Compound  Space group  System  Functional  Remark  Result
monoclinic ZrO2  -  Ti at the Zr position complexed with C at the O position, O site (3 × Zr, 2.05–2.16 Å), q = +2  r2SCAN meta-GGA  -  Bader charge of O (one atom 1.7 Å from the defect's centre) -1.21 e; Bader charge of O (one atom 1.8 Å from the defect's centre) -1.22 e; Bader charge of O (one atom 2.3 Å from the defect's centre) -1.34 e; Bader charge of O (one atom 2.6 Å from the defect's centre) -1.32 e; Bader charge of Zr (one atom 2.8 Å from the defect's centre) 2.64 e; Bader charge of O (one atom 2.9 Å from the defect's centre) -1.31 e
amorphous Ta2O5 with 4.7 OH per nm²  -  surface O atom (bonded to Ta, and to Al of the adsorbate; 1.2 Å below the adsorbate-free surface's top heavy atom) beside the adsorbed product of the step O-H* + O-AlMe2* → (O)2AlMe* + CH4 (earlier: AlMe3 monomer binds at O-H and loses Me as CH4), coverage 0.79 per nm²  r2SCAN on r2SCAN+rVV10 geometries  one small patch, and a learned potential made the glass; the surface is metastable, as it has a lower form; the product may have lower forms  Bader charge of O (ground state) -1.29 e; Bader charge of O (with the core hole, counting its charge) -0.77 e
monoclinic Ga2O3  -  Hf at the Ga position complexed with Ca at the Ga position, Ga site (6 × O, 1.94–2.07 Å), q = 0  r2SCAN meta-GGA  -  Bader charge of O (mean over 3 atoms 3.6 Å from the defect's centre) -1.31 e; Bader charge of Ga (one atom 4.1 Å from the defect's centre) 2.00 e; Bader charge of Ga (one atom 4.2 Å from the defect's centre) 2.00 e; Bader charge of Ga (one atom 4.6 Å from the defect's centre) 2.00 e; Bader charge of Ga (one atom 4.7 Å from the defect's centre) 2.00 e
ZrHfO4  Pc, monoclinic  H at an interstitial site complexed with Y at the Zr position, polar orthorhombic phase, alternating Hf/Zr (001) layers, charge state -2  r2SCAN meta-GGA  -  Bader charge of O (one atom 2.8 Å from the defect's centre) -1.36 e; Bader charge of O (mean over 2 atoms 3.1 Å from the defect's centre) -1.35 e; Bader charge of O (one atom 3.2 Å from the defect's centre) -1.32 e; Bader charge of O (one atom 3.3 Å from the defect's centre) -1.35 e; Bader charge of O (mean over 3 atoms 3.4 Å from the defect's centre) -1.35 e; Bader charge of O (one atom 5.0 Å from the defect's centre) -1.33 e
monoclinic HfO2  P2_1/c, monoclinic  Ag at the Hf position, charge +1, atom: O with 1 Ag at 2.00 Å and 2 Hf at 2.09 to 2.12 Å, 2.0 Å from the defect  r2SCAN meta-GGA  -  Bader charge of O (ground state) -1.00 e
α-quartz GeO2  P3_121, trigonal  Ge vacancy complexed with P at the Ge position, defect charge of -1  r2SCAN meta-GGA  -  Bader charge of O (one atom 5.0 Å from the defect's centre) -1.28 e; Bader charge of O (one atom 5.2 Å from the defect's centre) -1.26 e; Bader charge of O (one atom 5.7 Å from the defect's centre) -1.25 e
hexagonal La2O3  P-3m1  Hf on La's site next to N on O's site, charge -2, on the O site with 4 La at 2.37 to 2.45 Å  r2SCAN meta-GGA  -  Bader charge of O (one atom 2.3 Å from the defect's centre) -1.36 e; Bader charge of O (mean over 2 atoms 2.6 Å from the defect's centre) -1.37 e; Bader charge of La (one atom 3.0 Å from the defect's centre) 1.84 e; Bader charge of O (one atom 3.0 Å from the defect's centre) -1.44 e; Bader charge of O (mean over 2 atoms 3.1 Å from the defect's centre) -1.41 e; Bader charge of La (mean over 2 atoms 3.2 Å from the defect's centre) 1.83 e
am-InGaZnO4 with a surface OH concentration of 6.9 per nm²  -  surface O atom (bonded to Ga and In, and to Ta of the adsorbate; 0.6 Å below the adsorbate-free surface's top heavy atom) beside the adsorbed product of the step O-H* + O-Ta(NMe2)4* → (O)2Ta(NMe2)3* + HNMe2 (earlier: Ta(NMe2)5 binds at O-H and loses NMe2 as HNMe2), adsorption density 0.86 nm⁻²  r2SCAN on r2SCAN+rVV10 geometries  one small patch, and a learned potential made the glass; the surface is metastable, as it has a lower form; the product may have lower forms  Bader charge of O (ground state) -1.25 e; Bader charge of O (with the core hole, counting its charge) -0.79 e
hydroxylated wurtzite ZnO(0001) surface with 5.6 OH per nm² in bridge sites  -  surface O atom (bonded to H and Zn; accepting an H bond from N, accepting an H bond from O; 0.6 Å above the adsorbate-free surface's top heavy atom; one of 2 alike) beside intact adsorbed NH3, adsorption density 0.92 nm⁻²  r2SCAN on r2SCAN+rVV10 geometries  the slab has an unscreened polarization field; a bond of the surface opens  Bader charge of O (ground state) -1.30 e; Bader charge of O (with the core hole, counting its charge) -0.78 e
bare amorphous Al2O3  -  surface O atom (bonded to 2 Al, and to W of the adsorbate; 0.1 Å below the adsorbate-free surface's top heavy atom) beside reacted WF6 (split into F5W (on Al and O) and F (on Al)), coverage 0.90 per nm²  r2SCAN on r2SCAN+rVV10 geometries  one small patch, and a learned potential made the glass; other products may be lower  Bader charge of O (ground state) -1.34 e; Bader charge of O (with the core hole, counting its charge) -0.83 e
AlN(10-10), with one OH on each top Al and one H on each top N  -  surface O atom (bonded to Al, and to Si of the adsorbate; level with the adsorbate-free surface's top heavy atom) beside the adsorbed product of the step O-H* + Si2Cl6 → O-Si(SiCl3)Cl2* + HCl (SiCl3 = trichlorosilyl), coverage 1.08 per nm²  r2SCAN on r2SCAN+rVV10 geometries  the surface is metastable, as it has a lower form; the product may have lower forms  Bader charge of O (ground state) -1.62 e; Bader charge of O (with the core hole, counting its charge) -0.92 e
bare Mo(110)  -  O atom (bonded to C and Ti, and to Mo of the surface; one of 2 alike) of intact adsorbed Ti(OiPr)4, coverage 0.65 per nm²  r2SCAN on r2SCAN+rVV10 geometries  -  Bader charge of O (ground state) -1.21 e; Bader charge of O (with the core hole, counting its charge) -0.76 e; adsorbate's gain of Bader electrons with the core hole (which overstates the charge transfer) 0.61; range of the initial-state O 1s shifts over the like atoms (highest less lowest) 0.25 eV
In2O3(111) (bixbyite, hydroxylated, bridging OH: 3.4 nm⁻²)  -  surface O atom (bonded to 3 In, and to Ga of the adsorbate; 0.4 Å below the adsorbate-free surface's top heavy atom) beside the adsorbed product of the step O-GaMe2* + H2O → O-GaMe(OH)* + CH4 (earlier: GaMe3 binds at O-H and loses Me as CH4), adsorption density 0.56 nm⁻²  r2SCAN on r2SCAN+rVV10 geometries  the product may have lower forms  Bader charge of O (ground state) -1.30 e; Bader charge of O (with the core hole, counting its charge) -0.81 e
Mo(110)/a-Al2O3/Mo(110) (+6.2 O/nm²)  -  O atom (bonded to 3 Al at 1.74 to 1.93 Å; 2.8 Å from the defect's centre; 3.1 Å into the amorphous Al2O3 from the electrode's outer plane) at H on O's site (1.0 Å outside the electrode's outer plane) in a stack  r2SCAN meta-GGA  one small model of the interface; the stack has a lower, rebuilt form  Bader charge of O (ground state) -1.72 e; gain of electrons on the atom with a core hole (in the bands within about 1 eV of the Fermi level) -0.01
α-quartz SiO2(0001) with 9.7 F per nm²  -  O atom (bonded to H and C, and to Si of the surface; donating an H bond to F) of intact adsorbed MeOH, adsorption density 0.70 nm⁻²  r2SCAN on r2SCAN+rVV10 geometries  -  Bader charge of O (ground state) -1.23 e; Bader charge of O (with the core hole, counting its charge) -0.77 e; adsorbate's gain of Bader electrons with the core hole (which overstates the charge transfer) 0.12
uncovered (111) face of aluminum  -  O atom (bonded to C and Si, and to Al of the surface) of intact adsorbed Si(OEt)4, adsorption density 0.91 nm⁻²  r2SCAN on r2SCAN+rVV10 geometries  -  Bader charge of O (ground state) -1.44 e; Bader charge of O (with the core hole, counting its charge) -0.87 e; adsorbate's gain of Bader electrons with the core hole (which overstates the charge transfer) 0.37
rutile TiO2  P4_2/mnm, tetragonal  Au at the Ti position, defect charge of -3  r2SCAN meta-GGA  -  Bader charge of O (mean over 2 atoms 2.1 Å from the defect's centre) -1.06 e; Bader charge of O (mean over 4 atoms 2.3 Å from the defect's centre) -1.06 e; Bader charge of Ti (one atom 2.9 Å from the defect's centre) 2.31 e; Bader charge of Ti (one atom 3.0 Å from the defect's centre) 2.31 e; Bader charge of O (mean over 4 atoms 3.5 Å from the defect's centre) -1.19 e; Bader charge of Ti (mean over 4 atoms 3.6 Å from the defect's centre) 2.30 e
clean diamond(100)-(2×1) surface with symmetric dimers  -  O atom (in CH3O; bonded to C, and to C of the surface) of reacted MeOH (split into CH3O (on C) and H (on C)), adsorption density 0.99 nm⁻²  r2SCAN on r2SCAN+rVV10 geometries  other products may be lower  Bader charge of O (ground state) -1.14 e; Bader charge of O (with the core hole, counting its charge) -0.66 e; adsorbate's gain of Bader electrons with the core hole (which overstates the charge transfer) 0.31
bare Cu(111)  -  O atom (bonded to C and P; one of 3 alike) of intact adsorbed PO(OMe)3, coverage 1.14 per nm²  r2SCAN on r2SCAN+rVV10 geometries  -  Bader charge of O (ground state) -1.35 e; range of the initial-state O 1s shifts over the like atoms (highest less lowest) 0.13 eV
AlTi2N  P6_3/mmc, hexagonal  O bound to the Ti vacancy, 3 Al and 1 Ti around the oxygen atom  r2SCAN meta-GGA  -  Bader charge of O -1.76 e; Bader volume of O 13.6 Å³
CoSi2  Fm-3m, cubic  O bound to the Si vacancy, 1 Si and 2 Co around the oxygen atom  r2SCAN meta-GGA  -  Bader charge of O -1.38 e; Bader volume of O 11.3 Å³
bare θ-TaN(0001), ending in Ta  -  O atom (in C6MoO6; bonded to C; one of 2 alike) of reacted Mo(CO)6 (split into C5MoO5 (on Ta) and CO (on Ta)), coverage 1.12 per nm²  r2SCAN on r2SCAN+rVV10 geometries  the surface is metastable, as it has a lower form; other products may be lower; a charge-transfer final state, so the main line may lie higher  Bader charge of O (with the core hole, counting its charge) -0.72 e; adsorbate's gain of Bader electrons with the core hole (which overstates the charge transfer) 0.91
cubic Y2O3  Ia-3  vanadium (V, which isn't a vacancy) on Y's site, charge +2, on the Y site with 6 O at 2.25 to 2.33 Å  r2SCAN meta-GGA  -  Bader charge of O (mean over 4 atoms 1.8 Å from the defect's centre) -1.20 e; Bader charge of O (mean over 2 atoms 2.6 Å from the defect's centre) -1.42 e; Bader charge of Y (mean over 2 atoms 3.6 Å from the defect's centre) 2.20 e; Bader charge of Y (mean over 4 atoms 3.7 Å from the defect's centre) 2.21 e; Bader charge of Y (mean over 4 atoms 3.9 Å from the defect's centre) 2.21 e; Bader charge of Y (mean over 2 atoms 4.0 Å from the defect's centre) 2.20 e
pristine TiN(100)  -  O atom (bonded to Mo, and to Ti of the surface) of intact adsorbed MoOCl4, adsorption density 0.86 nm⁻²  r2SCAN on r2SCAN+rVV10 geometries  partly dissociated, with a bond stretched by over 18%; may be in another magnetic state; may include a change of magnetic state  Bader charge of O (with the core hole, counting its charge) -0.70 e; adsorbate's gain of Bader electrons with the core hole (which overstates the charge transfer) 0.82
zircon-type HfSiO4  -  O vacancy complexed with P at the Si position, charge -1, atom: O with 1 P at 1.65 Å and 2 Hf at 2.12 to 2.30 Å, 1.6 Å from the defect  r2SCAN meta-GGA  -  Bader charge of O (ground state) -1.42 e; change in the Bader charge of O (from the perfect crystal) 0.06 e
pristine Cu2O(111)  -  surface O atom (bonded to 2 Cu, and to Si of the adsorbate; 0.3 Å above the adsorbate-free surface's top heavy atom) beside reacted SiH4 (split into SiH3 (on Cu and O) and H (on Cu)), adsorption density 0.81 nm⁻²  r2SCAN on r2SCAN+rVV10 geometries  another termination may be more stable; the surface is metastable, as it has a lower form; includes a rearrangement of the slab; other products may be lower  Bader charge of O (ground state) -1.43 e; Bader charge of O (with the core hole, counting its charge) -0.88 e
uncovered (111) face of iridium  -  O atom (in C5O5W; bonded to C; O-C 1.17 Å; one of 2 alike) of the adsorbed product of the step W(CO)6 → W(CO)5* + CO*, adsorption density 0.98 nm⁻²  r2SCAN on r2SCAN+rVV10 geometries  the product may have lower forms  Bader charge of O (ground state) -1.13 e; Bader charge of O (with the core hole, counting its charge) -0.73 e; adsorbate's gain of Bader electrons with the core hole (which overstates the charge transfer) 0.85
NiSi  Pnma, orthorhombic  O at an interstitial site, alternative low-energy configuration, O coordinated to 2 Si and 1 Ni, 1.32 Å from the closest Si site of the defect-free lattice  r2SCAN meta-GGA  -  Bader charge of O -1.60 e; Bader volume of O 9.9 Å³
clean, dimerized Si0.5Ge0.5(100) with p(2x2) dimer buckling  -  O atom (bonded to O, and to Ge of the surface) of intact adsorbed O2, adsorption density 0.82 nm⁻²  r2SCAN on r2SCAN+rVV10 geometries  one random arrangement of the alloy; at best metastable, as a reacted form is lower  Bader charge of O (ground state) -0.56 e
ZrB2  P6/mmm  O migration by the interstitial mechanism, at the highest saddle for diffusion within the (001) plane, O next to 2 B  r2SCAN meta-GGA  -  Bader charge of O -1.62 e; Bader volume of O 8.5 Å³
amorphous Si2N2O with 1.7 NH2, 3.4 OH and 3.4 NH per nm²  -  O atom (bonded to C and Hf; accepting an H bond from N; one of 4 alike) of intact adsorbed Hf(OMe)4, coverage 0.85 per nm²  r2SCAN on r2SCAN+rVV10 geometries  one small patch, and a learned potential made the glass; the surface is metastable, as it has a lower form  Bader charge of O (ground state) -1.23 e; Bader charge of O (with the core hole, counting its charge) -0.70 e; adsorbate's gain of Bader electrons with the core hole (which overstates the charge transfer) 0.09; range of the initial-state O 1s shifts over the like atoms (highest less lowest) 0.33 eV
one oxygen atom introduced into the amorphous NbN structure  -  single cell, lowest-energy site, Nb neighbors at 2.09, 2.15, 2.25 and 2.39 Å  r2SCAN meta-GGA  a most stable site has a host atom moved to another place, and a lower one may have been missed; a learned potential made the glass  Bader charge of O -1.32 e; rough partial volume of O 7.2 Å³; largest displacement of a host atom (one of N) 3.35 Å